First-principles data

- H-covered Si(001)-2×1, band of the twist of GeH2 bonded to two Si (mixed with the wag of GeH2 bonded to two Si; one mode per cell) at the reacting site before the step H* + H* → H2(g) (with both atoms from the first of two neighbouring top atoms that aren't dimerised (SiH-H and GeH-H); each site atom also has an outer H), 2.4 nm² cell: rev-vdW-DF2 (remark: not checked against measurements) IIR per cell (E ⊥ surface) 0.0 km/mol
- α-cristobalite SiO2(101) with 4.9 single silanols per nm², band of the Zr-O stretch of O bonded to Hf and Zr (mixed with the skeletal bend at Hf bonded to five O; skeletal bend at Zr bonded to three Cl and two O; one mode per cell) at the reacting site after the step Hf-O-H* + ZrCl4 → Hf-O-ZrCl3* + HCl (earlier: HfCl4 binds at O-H and loses Cl as HCl, then H2O replaces the grafted group's Cl with OH, releasing HCl (three times)), 1.6 nm² cell: DFT (PBEsol) (remark: not checked against measurements; the product may have lower forms; less sure, as it couples to atoms that were held; rough, from few k-points) IR intensity per cell summed over both in-plane directions 27 km/mol